Computed values

According to DFT-PBEsol, a neutral Y-on-Pd antisite defect (site 3 of 4) in YNb₂Pd₉ [I4/mmm, no. 139] (24-atom supercell, referenced to the pure elements) has a formation enthalpy of 1.08 eV.
According to DFT-r2SCAN, V₃W₃N₄(110) surface [P4mm, no. 99] (slab thickness = 6.1 Å) has a γ_surf of 1.94 J/m2.
According to DFT-HSE06, PtAsN [P2₁3, no. 198] has a calculated energy gap of 1.46 eV.
At the r²SCAN+SOC level, In₂Al₆SnSb₇ [C2, no. 5] (near pair) (remark: doubtful: it includes the strain energy of another functional's geometry) shows a defect–defect interaction energy (negative if attractive) of 0.052 eV.
At the DFT-HSE06 level, HgP₂(112̄0) surface [Cm, no. 8] (slab thickness = 8.3 Å) (remark: doubtful: it includes the strain energy of another functional's geometry) shows a γ_surf of 0.53 J/m2.
At the DFT-r2SCAN level, TaPt₂Ni(100) surface [Pmmn, no. 59] (slab thickness = 4.4 Å) shows a γ_surf of 2.16 J/m2.
According to DFT-PBEsol, Te on the P site in ordered SrPd₂P₀.₅Sb₁.₅ [P4̄m2, no. 115] (1-in-4 replacement) has a substitution energy E_sub of -0.34 eV.
At the optB88-vdW level, ordered CaAl₀.₅Ga₃.₅ [C222, no. 21] shows a DOS near EF (about ±0.4 eV) of 0.255 states/eV per atom.
According to DFT (LDA), a neutral native Cd interstitial in ordered Mg₀.₁₂₅Cd₀.₁₂₅Zn₀.₇₅O [Pm, no. 6] (32-site supercell) has a calculated maximum gap around the Fermi energy of 0.246 eV and a calculated HOMO-LUMO gap of 0.000 eV.
According to r²SCAN+SOC, the (100) surface of Cu2GeSe3 [Cmc21] (17.5 Å film) (remark: doubtful: it includes the strain energy of another functional's geometry) has a γ_surf of 0.25 J/m2.
According to DFT-r2SCAN, a neutral C vacancy in TiCrC [R3m, no. 160] (36-atom supercell, referenced to the pure elements) has a formation enthalpy of 2.01 eV.
At the DFT-r2SCAN level, Sn substituting for Cu in LaCuO3 [R-3c] (1 in 8) shows a DOS near EF (about ±0.4 eV) of 0.266 states/eV per atom.